Simulation summary

According to r2SCAN, ScTi2VC4 (scandium titanium vanadium carbide) (Cmmm, No. 65) has a net magnetic moment μ of 0.00 μB/atom.